Simulation summary

Within r2SCAN+rVV10, triclinic Sr₂Pb₆La₄V₅S₂₂ [P1̄] is found to have a max. atomic moment of 1.55 μ_B, a saturation magnetization of 0.00 T and an energy of the lowest non-ferromagnetic order relative to the ferromagnetic state of -4 meV per magnetic atom.